Calculations on orthorhombic ditantalum pentoxide (Cmmm, #65) (+0.8% (010) biaxial strain) with PBEsol yield an energy relative to the unstrained cell of 2.829 meV/atom and a mean in-plane stress, positive in tension of 4.064 GPa.